First-principles data

With r2SCAN, we obtain for Ag2 Cu1 Pd2 [C2/c, #15] a R at λ = 450 nm of 54 %, a R at λ = 550 nm of 58 %, a R at λ = 633 nm of 59 % and a R at λ = 650 nm of 59 %. Calculations on Nd3Se4 [I-43d] with r2SCAN+rVV10 yield a R at λ = 450 nm of 31 %, a R at λ = 550 nm of 20 %, a R at λ = 633 nm of 19 % and a R at λ = 650 nm of 19 %.